Simulation summary

[PET-OMAD-S (machine-learned potential)] tetragonal Pt3Al (#127), Na_Pt defect (site 3 of 3), 1 in 24 (remark: doubtful: a label or description may not fit the structure that was computed): energy of substitution = 1.18 eV
[DFT-PBEsol] monoclinic LaZn3In (#12), Mg_Zn defect (4-fold site), 1 in 18: energy of substitution = 0.16 eV
[PET-OMat-S (machine-learned potential)] MgAg2InF7 weberite, Ti_In defect, 1 in 4: energy of substitution = -3.74 eV
[r²SCAN+rVV10] rhombohedral V2O3, Pb_V defect, 1 in 16: energy of substitution = 4.69 eV
[DFT (LDA)] trigonal Hf2SnS4Se2 (#164), P_Se defect, 1 in 8 (remark: doubtful: it includes the strain energy of another functional's geometry): energy of substitution = 1.48 eV
[DFT-PBEsol] Zr3GeO8 (I-42m), Ti substituting for Zr (8-fold site), 1 in 12: energy of substitution = 2.22 eV
[PET-OMat-S (machine-learned potential)] tetragonal Pd6CuBi (#123), Pb_Bi defect, 1 in 4: energy of substitution = 0.08 eV
[DFT (LDA)] stannite Cu2ZnGeSe4 (#121), Ga_Zn defect, 1 in 4 (remark: doubtful: it includes the strain energy of another functional's geometry): energy of substitution = 0.49 eV